Simulation summary

DFT (r2SCAN) predicts that LiNO3 [R-3c] has an average phonon frequency of the Li atoms of 300 cm^-1, an average phonon frequency of the N atoms of 959 cm^-1 and an average phonon frequency of the O atoms of 498 cm^-1.
r²SCAN+rVV10 gives AgAlGeSe4 [I-4, No. 82] an average phonon frequency of the Ag atoms of 78 cm^-1, an average phonon frequency of the Al atoms of 312 cm^-1, an average phonon frequency of the Ge atoms of 198 cm^-1 and an average phonon frequency of the Se atoms of 148 cm^-1.
DFT (r2SCAN) predicts that LiNdTi2O6 [Pmc21] has an average phonon frequency of the Li atoms of 314 cm^-1, an average phonon frequency of the Nd atoms of 148 cm^-1, an average phonon frequency of the Ti atoms of 323 cm^-1 and an average phonon frequency of the O atoms of 423 cm^-1.
r²SCAN+rVV10 predicts that InS [C2/m, No. 12] has an average phonon frequency of the In atoms of 112 cm^-1 and an average phonon frequency of the S atoms of 237 cm^-1.
DFT (r2SCAN) gives PbFCl-type LaSF an average phonon frequency of the La atoms of 122 cm^-1, an average phonon frequency of the S atoms of 225 cm^-1 and an average phonon frequency of the F atoms of 247 cm^-1.
r²SCAN+rVV10 predicts that orthorhombic CsPbBr3 [Pnma] has an average phonon frequency of the Cs atoms of 47 cm^-1, an average phonon frequency of the Pb atoms of 67 cm^-1 and an average phonon frequency of the Br atoms of 74 cm^-1.
DFT (r2SCAN) predicts that BaMg3(P2O7)2 [P21/c] has an average phonon frequency of the Ba atoms of 102 cm^-1, an average phonon frequency of the Mg atoms of 303 cm^-1, an average phonon frequency of the P atoms of 649 cm^-1 and an average phonon frequency of the O atoms of 529 cm^-1.
DFT (r2SCAN) gives Gd2ZrO5 [Cmcm, No. 63] an average phonon frequency of the Gd atoms of 147 cm^-1, an average phonon frequency of the Zr atoms of 224 cm^-1 and an average phonon frequency of the O atoms of 399 cm^-1.
r²SCAN+U predicts that EuFeTeO6 [P-31c, No. 163] has a DOS-weighted average phonon frequency ωav of 361 cm^-1, an equivalent Debye temperature for the first phonon frequency moment of 692 K, a largest frequency gap in the phonon band structure of 28 cm^-1, a zero-point vibrational energy of 67.0 meV atom⁻¹ and a mass-specific isochoric heat capacity at 298 K of 0.395 J/(g K).
DFT (r2SCAN) gives Ag2MgGeS4 [I-4, No. 82] an average phonon frequency of the Ag atoms of 66 cm^-1, an average phonon frequency of the Mg atoms of 254 cm^-1, an average phonon frequency of the Ge atoms of 206 cm^-1 and an average phonon frequency of the S atoms of 251 cm^-1.
DFT (r2SCAN) gives Ca2Rh [Fm-3m] an average phonon frequency of the Ca atoms of 142 cm^-1 and an average phonon frequency of the Rh atoms of 89 cm^-1.
r²SCAN+rVV10 gives MgZnSnSe4 [I-4, No. 82] an average phonon frequency of the Mg atoms of 245 cm^-1, an average phonon frequency of the Zn atoms of 142 cm^-1, an average phonon frequency of the Sn atoms of 146 cm^-1 and an average phonon frequency of the Se atoms of 142 cm^-1.
DFT (r2SCAN) predicts that AlPO4·2H2O [P21/c] has an average phonon frequency of the Al atoms of 414 cm^-1, an average phonon frequency of the H atoms of 1675 cm^-1, an average phonon frequency of the P atoms of 658 cm^-1 and an average phonon frequency of the O atoms of 515 cm^-1.
DFT (r2SCAN) gives Sr6CaHf(BO3)6 [R-3] an average phonon frequency of the Sr atoms of 131 cm^-1, an average phonon frequency of the Ca atoms of 225 cm^-1, an average phonon frequency of the Hf atoms of 166 cm^-1, an average phonon frequency of the B atoms of 896 cm^-1 and an average phonon frequency of the O atoms of 464 cm^-1.
r²SCAN+rVV10 predicts that CdAlBiTe [R3m, No. 160] has an average phonon frequency of the Cd atoms of 95 cm^-1, an average phonon frequency of the Al atoms of 261 cm^-1, an average phonon frequency of the Bi atoms of 81 cm^-1 and an average phonon frequency of the Te atoms of 108 cm^-1.
DFT (r2SCAN) predicts that LiInRh4O8 [F-43m, No. 216] has an average phonon frequency of the Li atoms of 325 cm^-1, an average phonon frequency of the In atoms of 165 cm^-1, an average phonon frequency of the Rh atoms of 259 cm^-1 and an average phonon frequency of the O atoms of 485 cm^-1.